At the phonons at Γ and the response to a field (r2SCAN) level, K<sub>2</sub>CdSn (Cmcm, #63) (temperature: 600, bands: hse06, carriers: electrons, doping: 19) shows a static dielectric constant ε<sub>s</sub> (AMSET input) of 15.7 and an effective polar optical phonon energy of 13 meV.
According to derived from AMSET without the carriers' screening of phonons (r2SCAN's bands fitted to HSE06's, with spin-orbit coupling), and from the phonons' Boltzmann equation (r2SCAN+rVV10), LaCuTeSe (P2<sub>1</sub>/c, #14) has a maximum p-type thermoelectric figure of merit at 600 K (κ<sub>L</sub> scaled from 300 K) of 0.27.
According to DFT (r2SCAN), LaInN<sub>2</sub> (I-42d, #122) has a net magnetization of 0.00 μB per atom.
At the DFT (r2SCAN) level, Ni<sub>6</sub>Pd (R-3, #148) shows a largest site-resolved magnetic moment of 0.85 μ_B, a saturation magnetic polarisation J<sub>s</sub> of 0.73 T, a Fermi-level spin polarization magnitude of 78 % and a FM stabilisation energy against the most favourable competing order of 81 meV per magnetic atom.